DD-PBE0 on HSE06 geometries run on α-quartz SiO2 (P3221), As on Si's site next to Sn on Si's site, charge 0, spin 1/2, about C1 symmetry, nucleus: Sn with 4 O at 1.90 to 1.93 Å, part of the defect, 3.25 Å from the atom with the most spin (remark: this charge is never the stable one) finished: Voronoi spin population of the atom = 0.000 electrons